DFT results

Cd3HgZn4Te8 [No. 160] was studied in PBEsol, where its electron effective mass equals 0.05 electron masses. Within LDA, K2NiF4-type dicalcium germanate [No. 139] (+0.75% biaxial strain in the (001) plane) is found to have an electron effective mass of 0.46 electron masses. Within HLE17, Mg3LuSc2N3O3 [No. 12] is found to have an electron effective mass of 0.37 electron masses. Within LDA, GeH2Br2 [C2/m] (remark: doubtful: it relaxed to a cell whose proportions differ from the given one's by over 8%) is found to have an electron effective mass of 0.35 electron masses. Within PBEsol, ZnInAsTe [No. 160] (remark: doubtful: the gap is so narrow that the bands may be inverted) is found to have an electron effective mass of 0.03 electron masses. Li2Ba2SbBi [No. 187] (+1.5% shear strain between [0001] and [11-20]) was studied in LDA (remark: doubtful), where its electron effective mass equals 0.30 electron masses. Within LDA, C17H10N5O8Se4 [P-1] (remark: doubtful) is found to have an electron effective mass of 6.75 electron masses. K4TaNb3N8 [No. 81] was studied in LAK, where its electron effective mass equals 1.01 electron masses.